[Boltzmann transport with scattering in proportion to the density of states (r2SCAN's bands fitted to HSE06's, with spin-orbit coupling)] ZrOTe (P4/nmm, tetragonal), temperature: 900, bands: hse06, doping: 21: Seebeck coefficient with 10²¹ electrons per cm³ at 900 K, with scattering in proportion to the density of states = -159 μV/K, Seebeck coefficient with 10²¹ holes per cm³ at 900 K, with scattering in proportion to the density of states = 63 μV/K
[Boltzmann transport with scattering in proportion to the density of states (r2SCAN's bands fitted to HSE06's, with spin-orbit coupling)] B1 LiCl, temperature: 900, bands: hse06, doping: 21: Seebeck coefficient with 10²¹ electrons per cm³ at 900 K, with scattering in proportion to the density of states = -29 μV/K, Seebeck coefficient with 10²¹ holes per cm³ at 900 K, with scattering in proportion to the density of states = 247 μV/K